DFT results

compound	symmetry	functional	cell volume per atom [Å^3/atom]
B<sub>2</sub>AlAsSb<sub>2</sub>	P3m1	DFT (PBEsol)	19.6